Computed values

| compound | case | functional | remark | result |
|---|---|---|---|---|
| clean (0001) facet of Ru | reaction Hf(MeCp)2Me2 → Hf(MeCp)Me2* + MeCp* (Hf(MeCp)2Me2 = dimethylbis(methylcyclopentadienyl)hafnium) at a full inhibitor layer of aniline (bound by aniline → C6H6N* + ½ H2; 1.9 per nm²), less one molecule per cell,, 1.57 nm² periodic slab, gas held at 10 Pa | transition-state theory on r2SCAN+rVV10 | not checked against measurements; from a constrained structure, not a true saddle; other bonds change too; the product can fall back, so it assumes a further step that takes 1 s; with estimated vibrations | log10 of the net rate per site in s⁻¹, ignoring competing reactions (150 °C) 1.7; log10 of the net rate per site in s⁻¹, ignoring competing reactions (250 °C) 1.5; log10 of the net rate per site in s⁻¹, ignoring competing reactions (350 °C) 1.4 |
| clean (111) facet of Cu | reaction Ru(C6H6)(chd) → C12H13Ru* + H* (by C-H scission; Ru(C6H6)(chd) = (benzene)(1,3-cyclohexadiene)ruthenium), 0.88 nm² periodic slab, gas held at 10 Pa | transition-state theory on optB88-vdW//r2SCAN+rVV10 | r2SCAN+rVV10 missed its lab check on sticking probabilities | Arrhenius activation energy of the reaction from the adsorbed state (250 °C) 0.85 eV; log10 of the rate constant of the reaction from the adsorbed state in s⁻¹ (250 °C) 4.5; log10 of the reverse rate constant in s⁻¹ (250 °C) 6.5; log10 of the reaction probability per collision (250 °C) -5.7 |
| amorphous HfO2 with 6.7 OH/nm² | reaction [C6H6N]* + Hf(NO3)4 → NO3* + [C6H6N]Hf(NO3)3 at a full inhibitor layer of aniline (bound by aniline + OH* → C6H6N* + H2O; 4.2 per nm²), 1.19 nm² periodic slab, gas held at 10 Pa | transition-state theory on HSE06-D3(BJ)//r2SCAN+rVV10 | not checked against measurements; one patch of a glass that a learned potential made; with estimated vibrations | Arrhenius activation energy of desorption of the gaseous product (250 °C) 1.63 eV; log10 of the rate constant of desorption of the gaseous product in s⁻¹ (250 °C) 5.6 |
| clean (110) facet of W | reaction Hf(NMe2)4 → C8H23HfN4* + H* (by C-H scission; Hf(NMe2)4 = tetrakis(dimethylamido)hafnium) at a full inhibitor layer of pentanenitrile (bound by BuCN → C5H8N* + ½ H2; 2.7 per nm²), cell footprint 1.48 nm² | r2SCAN+rVV10 | - | Bader charge of the reacting W atom at the transition state 0.47 e; Bader charge of the reacting C atom at the transition state 0.49 e; Bader charge of the reacting H atom at the transition state -0.31 e |
| SiOCH model surface of methylated a-SiO2 (2.8 Si-CH3/nm², 1.4 OH/nm²) | tricarbonyl(trimethylenemethane)ruthenium adsorbed on a full inhibitor layer of (3-aminopropyl)triethoxysilane (bound by APTES + H* → SiC7H18NO2* + C2H6O; 0.7 per nm²), 1.45 nm² periodic slab, gas held at 10 Pa | transition-state theory on HSE06-D3(BJ)//r2SCAN+rVV10 | not checked against measurements; one patch of a glass that a learned potential made; the slab may have a lower form; with estimated vibrations | log10 of the equilibrium fractional coverage by the intact molecule, ignoring reactions (250 °C) -7.4 |
| bare (100) face of TiN | reaction AlHMe2 → C2H6Al* + H* (by C-H scission, on the surface's metal atoms; AlHMe2 = hydridodimethylaluminium) at a full inhibitor layer of butanethiol (bound by BuSH → C4H9S* + ½ H2; 5.6 per nm²), less one molecule per cell,, 1.78 nm² periodic slab, gas held at 10 Pa | transition-state theory on rev-vdW-DF2//r2SCAN+rVV10 | not checked against measurements; from a constrained structure, not a true saddle; the inhibitors move aside, over an unknown barrier; the reference layer relaxed to a lower form; with estimated vibrations | Arrhenius activation energy of the reaction from the adsorbed state (250 °C) 1.23 eV; log10 of the rate constant of the reaction from the adsorbed state in s⁻¹ (250 °C) 1.3; log10 of the reaction probability per collision (250 °C) -9.7 |
| amorphous Si3N4, surface groups: 4.3 NH2/nm² + 4.3 NH/nm² | reaction [C2H5S2]* + Ru(tmm)(CO)3 → [C2H5S2]Ru(tmm)(CO)2* + CO (Ru(tmm)(CO)3 = tricarbonyl(trimethylenemethane)ruthenium) at a full inhibitor layer of 1,2-ethanedithiol (bound by ethanedithiol + NH2* → C2H5S2* + NH3; 3.4 per nm²), 1.16 nm² periodic slab, gas held at 10 Pa | transition-state theory on HSE06-D3(BJ)//r2SCAN+rVV10 | not checked against measurements; an unconfirmed saddle; its edge-sharing tetrahedra may be unusually reactive; one patch of a glass that a learned potential made; the reference layer relaxed to a lower form; the slab has a lower form; with estimated vibrations | log10 of the reverse rate constant in s⁻¹ (250 °C) 2.2; log10 of the reaction probability per collision (250 °C) -15.8 |
| amorphous Al2O3 with 7.2 OH/nm² | MoCl5 adsorbed on a full inhibitor layer of benzoic acid (bound by PhCOOH + OH* → C7H5O2* + H2O; 4.5 per nm²), less one molecule per cell,, 1.11 nm² periodic slab, gas held at 10 Pa | transition-state theory on optB88-vdW//r2SCAN+rVV10 | not checked against measurements; one patch of a glass that a learned potential made; the slab has a lower form; with estimated vibrations | log10 of the equilibrium fractional coverage by the intact molecule, ignoring reactions (400 °C) -6.3 |